Calculations on Au1 Ni4 Yb1 (space group F-43m) with MACE-MPA-0 (machine-learned potential) yield a volume of 13.8 Å³ per atom.
Calculations on Al1 In1 Li2 S2 Se2 (space group C2) with MACE-MPA-0 (machine-learned potential) yield a volume of 23.4 Å³ per atom.
With GGA-PBEsol, we obtain for Ca6 Hf1 O8 (space group Fm-3m) a volume of 14.2 Å³ per atom.
Calculations on Ca2Sn2AsP (space group P4mm) with r2SCAN meta-GGA yield a volume of 26.4 Å³ per atom.
Calculations on Ge1 Mn5 (space group P-3m1) with HSE06 hybrid DFT yield a volume of 16.7 Å³ per atom.
Calculations on Ag1 Al2 Co4 Cu1 (space group Cmmm) with r2SCAN meta-GGA yield a volume of 12.6 Å³ per atom.
With PET-OMat-S (machine-learned potential), we obtain for Ga1 Gd1 Ir3 Y1 (space group R3m) a volume of 18.2 Å³ per atom.
With GGA-PBEsol, we obtain for Fe3Co4Ge2 (space group P-3m1) a volume of 11.2 Å³ per atom.
Calculations on Co4 Hf1 Si4 Zr1 (space group Cmmm) with DFT-LDA yield a volume of 12.8 Å³ per atom.
Calculations on Be2 Cd2 S1 Te3 (space group P-4m2) with PBEsol+D3 yield a volume of 24.6 Å³ per atom.
With GGA-PBEsol, we obtain for Ca2 S1 Se2 Sn1 (space group Imm2) a volume of 25.0 Å³ per atom.
With r2SCAN meta-GGA, we obtain for B2 Cr1 Fe1 (space group Amm2) a volume of 8.2 Å³ per atom.